compound	case	method	remark	result
substitutional tungsten (W_Zn) near the interface in an amorphous Al2O3-on-InGaZn4O7 stack, both layers amorphous	0.0 Å into the amorphous Al2O3 from interface 1	HISS	one site in one model; the same calculation in HSE06 missed its lab check	transition level above valence band of amorphous InGaZn4O7 (+4/+3) 2.06 eV; transition level above valence band of amorphous InGaZn4O7 (+3/+2) 2.88 eV
O interstitial near the amorphous HfO2/amorphous InGaZn4O7 interface	0.5 Å into the amorphous InGaZn4O7 from interface 1, bonded to 2 O at charge +2, bonded to 2 Hf + 1 Zn at charge -2	TASK	one site in one model; a metastable level in HSE06; the glass itself may hold the carrier; its depth differs with its charge; the same calculation in HSE06 missed its lab check	transition level above valence band of amorphous InGaZn4O7 (+2/+1) 0.50 eV